MACE-MPA-0 (machine-learned potential) run on SrCaSn2O6 (space group Amm2) finished: heat of formation = -2.34 eV atom⁻¹
HSE run on HfTiIr2 (space group Imma) finished: heat of formation = -1.04 eV atom⁻¹
r²SCAN run on ScPtAu (space group I4mm) finished: heat of formation = -0.99 eV atom⁻¹
HSE run on SrCu2SiAs (space group I4mm) finished: heat of formation = -0.51 eV atom⁻¹